crystal & symmetry & system & method & remark & specific surface energy [J/m2] \\
\hline
Hf$_{2}$PdCu(110) slab & P4/mmm & film thickness 4.6 Å & HSE06 & doubtful: it includes the strain energy of another functional's geometry & 1.79 \\
Pd$_{2}$Ag$_{5}$(001) slab & C2/c & film thickness 3.7 Å & PET-OMat-S (machine-learned potential) & - & 1.09 \\
ZrPt$_{7}$Ge$_{2}$(100) slab & I4/mmm & film thickness 6.0 Å & HSE06 & doubtful: it includes the strain energy of another functional's geometry & 1.86 \\
ferrous pseudobrookite (FeTi$_{2}$O$_{5}$) & - & (001) face, film thickness 20.0 Å & PET-OMat-S (machine-learned potential) & - & 0.97 \\
ordered In$_{0.5}$Al$_{0.5}$Sb(11-20) slab & R3m & film thickness 4.5 Å & PBEsol & - & 0.44 \\
ErMn2Si2 & I4/mmm & (100) surface, 3.8 Å film & PET-OMat-S (machine-learned potential) & - & 1.93 \\
Rb$_{2}$AgRhCl$_{6}$(11-20) slab & P-3m1 & film thickness 10.4 Å & LDA & doubtful: it includes the strain energy of another functional's geometry & 0.24 \\
MnPdTe$_{4}$(010) slab & C2/m & film thickness 6.0 Å & PBEsol & - & 0.68 \\